Formula, Theory, Remark, "Adatom binding energy at the foot of the step, relative to the free atom (negative if bound) [eV]"
isolated Cu(ads) at step B (triangular microfacet) of Zn(0001), RPBE, the same calculation in r2SCAN+rVV10 missed its lab check on metal adatoms, -2.618
isolated Zr(ads) at step B (triangular microfacet) of Ir(111), DFT (PBEsol), the same calculation in r2SCAN+rVV10 missed its lab check on metal adatoms, -9.373
Ir monomer at an A step (square microfacet) on Al(111), RPBE, "the same calculation in r2SCAN+rVV10 missed its lab check on metal adatoms; the adatom is metastable, as it's lower once it enters or rearranges the surface", -7.585
a single Ag adatom at a B step (with a triangular microfacet) of Os(0001), RPBE, the same calculation in r2SCAN+rVV10 missed its lab check on metal adatoms, -2.397
Al monomer at an A step (square microfacet) on Ni(111), RPBE, the same calculation in r2SCAN+rVV10 missed its lab check on metal adatoms, -4.357
a single Ir adatom at a B step (with a triangular microfacet) of Zr(0001), RPBE, the same calculation in r2SCAN+rVV10 missed its lab check on metal adatoms; the program warned about an electronic state; the slab's magnetism may be an artefact, -8.045
Ir monomer at an A step (square microfacet) on Re(0001), RPBE, the same calculation in r2SCAN+rVV10 missed its lab check on metal adatoms, -7.323
isolated Ni(ads) at step B (triangular microfacet) of Au(111), RPBE, "the same calculation in r2SCAN+rVV10 missed its lab check on metal adatoms; the adatom is metastable, as it's lower once it enters or rearranges the surface", -3.012